At the PBEsol on r2SCAN geometries level, the mean line of the regular O atoms 3 to 5.5 Å from the metal in the monoclinic HfO2(001) in a stack of (001)-oriented monoclinic HfO$_{2}$ between (001)-oriented TaN electrodes (remark: one small model of the interface; the stack has a lower, rebuilt form) shows a σ(ΔE$_{B}$) over atoms for O 1s (initial state) of 0.31 eV. At the r²SCAN level, the 96 O atoms in amorphous InGaZnO$_{4}$ (defect-free, quenched sample 7) (remark: not checked against measurements; a learned potential made the glass) shows a std dev of initial-state ΔBE(O 1s) over atomic sites of 0.39 eV, a lowest initial-state O 1s core-level shift (CLS) with respect to the mean binding energy of -1.02 eV and a highest initial-state O 1s binding energy minus the mean for the same atoms of 0.81 eV.